We ran r²SCAN on a Ni(i) center in monoclinic HfO2 in No. 14 (lowest-energy configuration for each charge state) (remark: not checked against measurements) and found that its lowest principal value of the elastic dipole tensor for q = +2, E_F = E_VBM (positive = expansive) is 2.5 eV, its elastic dipole tensor, middle principal component, q = +2, E_F at VBM, positive if the defect expands the lattice is 9.0 eV and its P_1 in the +2 charge state for E_F = E_v (elastic dipole principal values ordered P_1 ≥ P_2 ≥ P_3, positive for dilatation of the crystal) is 10.6 eV.
When an O atom (bonded to 1 Ga and 3 Zn; 3.09 Å from the defect) at an O vacancy holding two H (charge +2; as one H on metal and a hydroxyl; the missing O was bonded to 4 Zn; nearest metals Zn at 1.8 Å, Zn at 1.9 Å, Zn at 2.1 Å, Zn at 2.4 Å and Zn at 3.4 Å) in amorphous GaZnO_x (Ga/Zn = 1/2) is calculated with r²SCAN (remark: such values missed their lab check; a learned potential made the glass), the C_Q (e²qQ/h) of ¹⁷O is 2.11 MHz and the EFG tensor asymmetry is 0.41.
We ran PBEsol on rescaled r2SCAN geometries on a freestanding 0.68-nm-thick (112)-oriented thin film of NbAs in No. 109 (6-atomic-layer slab with inequivalent surfaces, ordered F overlayer adsorbed on the Nb-terminated top at a coverage of 3.2 atoms nm⁻², current in the [11-1] direction at 300 K) (remark: not checked against measurements; functionals differ widely on its moments) and found that its width-normalized ballistic conductance is 2.73 G₀/nm, its ballistic conductance per unit area is 0.315 ×10¹⁵ S/m², its ballistic conductance per area normalized to the bulk value is 9.66, its bulk-normalized conductivity (CRTA, same τ as bulk) is 4.88, its percentage of ballistic conductance carried by majority-spin electrons is 51 % and its ballistic conductance ratio G/G_clean (same crystallographic direction) is 0.750.
We ran LAK on r2SCAN geometries on a Zn atom (bonded to 4 O; to 3 O without the defect; 3.94 Å from the defect) at an O vacancy with one H 3.9 Å away (charge -1; as H on metal; the missing O was bonded to 3 Ga; the metals nearest to the vacant site are Ga at 1.3 Å, Ga at 1.5 Å, Zn at 1.8 Å, Zn at 3.2 Å and Zn at 3.3 Å) in amorphous GaZnO_x (Ga/Zn = 1/1) (remark: such values missed their lab check; a learned potential made the glass; metals trap two of the electrons) and found that its C_Q (e²qQ/h) of ⁶⁷Zn is 32.2 MHz.